Calculated properties

Task: estimate the PBEsol result for a cluster of 2 Mo atoms on the clean (100) surface of distorted cubic TaN (lowest form found, unreacted with the surface) (remark: the same calculation in r2SCAN+rVV10 missed its lab check; rests on an intact structure that is metastable against reacting with the surface; a soft, vacancy-free slab, unlike the real crystal).
Answer: energy released per atom when isolated adatoms aggregate into the cluster (positive if exothermic) 0.89 eV, adatom detachment energy (one atom, final state an isolated adatom) 1.78 eV, excess energy per atom relative to the bulk metal 2.33 eV and E<sub>bind</sub> per atom, free-atom reference (positive = stable) 4.79 eV

Q: What does RPBE give for Ag_6 on clean ZrN(100) (lowest form found, unreacted with the surface) (remark: the same calculation in r2SCAN+rVV10 missed its lab check; a larger cell may hold a lower, longer shape; a cluster changed between flat and heaped in this method)?
A: The energy released per atom when isolated adatoms aggregate into the cluster (positive if exothermic) is 0.16 eV, the excess energy per atom relative to the bulk metal is 0.38 eV, the E<sub>bind</sub> per atom, free-atom reference (positive = stable) is 1.63 eV, the splitting energy into 4-atom + 2-atom adsorbed clusters is 0.58 eV and the splitting energy into 3-atom + 3-atom adsorbed clusters is 0.96 eV.

Task: estimate the r²SCAN+rVV10 result for a cluster of 5 Ag atoms on Ru(0001) precovered with 0.25 ML of O at hcp sites in a (2×2) pattern (lowest form found, unreacted with the surface) (remark: this method missed its lab check; a larger cell may hold a lower, longer shape; the slab's magnetism may be an artefact).
Answer: energy released per atom when isolated adatoms aggregate into the cluster (positive if exothermic) 0.19 eV, adatom detachment energy (one atom, final state an isolated adatom) 0.25 eV, excess energy per atom relative to the bulk metal 0.40 eV, E<sub>bind</sub> per atom, free-atom reference (positive = stable) 2.77 eV and splitting energy into 3-atom + 2-atom adsorbed clusters 0.16 eV

Q: What does rev-vdW-DF2 give for a 2-atom Nb cluster on monolayer MoS2 (lowest form found, unreacted with the surface) (remark: the same calculation in r2SCAN+rVV10 missed its lab check)?
A: The energy released per atom when isolated adatoms aggregate into the cluster (positive if exothermic) is 1.24 eV, the adatom detachment energy (one atom, final state an isolated adatom) is 2.49 eV and the excess energy per atom relative to the bulk metal is 3.15 eV.

Q: What does r²SCAN+rVV10 give for a 2-atom Ir nucleus on low-cristobalite SiO<sub>2</sub>(101) covered with 4.9 NH<sub>2</sub> per nm² (lowest form found, unreacted with the surface) (remark: this method missed its lab check; may include a change of the surface itself; rests on an intact structure that is metastable against reacting with the surface; the surface is metastable, as it has a lower form)?
A: The energy released per atom when isolated adatoms aggregate into the cluster (positive if exothermic) is 0.36 eV, the adatom detachment energy (one atom, final state an isolated adatom) is 0.73 eV, the excess energy per atom relative to the bulk metal is 4.17 eV and the E<sub>bind</sub> per atom, free-atom reference (positive = stable) is 3.41 eV.

Task: estimate the r²SCAN+rVV10 result for Bi6 cluster adsorbed on the clean (-111) surface of monoclinic HfO<sub>2</sub> (lowest form found, unreacted with the surface) (remark: this method missed its lab check).
Answer: energy released per atom when isolated adatoms aggregate into the cluster (positive if exothermic) 1.28 eV, adatom detachment energy (one atom, final state an isolated adatom) 1.66 eV, E<sub>bind</sub> per atom, free-atom reference (positive = stable) 2.24 eV, splitting energy into 4-atom + 2-atom adsorbed clusters 0.72 eV and splitting energy into 3-atom + 3-atom adsorbed clusters 0.83 eV

Task: estimate the RPBE result for 6-atom Cu cluster on the W(110) surface (lowest form found, unreacted with the surface) (remark: the same calculation in r2SCAN+rVV10 missed its lab check).
Answer: energy released per atom when isolated adatoms aggregate into the cluster (positive if exothermic) 0.16 eV, adatom detachment energy (one atom, final state an isolated adatom) 0.25 eV, excess energy per atom relative to the bulk metal -0.19 eV, E<sub>bind</sub> per atom, free-atom reference (positive = stable) 3.23 eV, splitting energy into 4-atom + 2-atom adsorbed clusters 0.32 eV and splitting energy into 3-atom + 3-atom adsorbed clusters 0.35 eV

Q: What does RPBE give for Ti_2 on clean TiN(100) (lowest form found, unreacted with the surface) (remark: the same calculation in r2SCAN+rVV10 missed its lab check)?
A: The energy released per atom when isolated adatoms aggregate into the cluster (positive if exothermic) is 0.72 eV, the adatom detachment energy (one atom, final state an isolated adatom) is 1.44 eV, the excess energy per atom relative to the bulk metal is 1.63 eV and the E<sub>bind</sub> per atom, free-atom reference (positive = stable) is 3.18 eV.